## ZrMo2S8 (P-3m1)
r²SCAN+D3(BJ) results
harmonic mean of the directional hole effective masses: 0.711 m_e

## C₄H₄N₈O₂ (#14), uniaxially strained by +2.4% along [001]
rVV10 results
computed min. direct gap: 2.198 eV

## YCuZnIn2 (I4mm), on the lattice of YCuZnAl2
DFT (LDA) results
density of states within about 0.2 eV of the Fermi energy: 0.379 states/eV per atom

## Ti₃Mo₂Al (#123), pressurized to 8 GPa
v2-sregTM results
density of states within about 0.2 eV of the Fermi energy: 0.999 states/eV per atom

## wurtzite CuH
DFT-HSE06 results
computed bandgap energy: 1.58 eV

## Hf5AlC2 (P-6m2)
PET-OMat-S (machine-learned potential) results
remark: without LO-TO splitting
highest optical phonon frequency at Γ: 573 cm-1

## V₂GaC (#194)
r²SCAN+D3(BJ)-ATM+SOC results
density of states within about 0.2 eV of the Fermi energy: 0.559 states/eV per atom

## HfPd₂In (#123), (001)-plane biaxial strain: +0.8%
DFT-r2SCAN results
remark: without LO-TO splitting
highest optical phonon frequency at Γ: 165 cm-1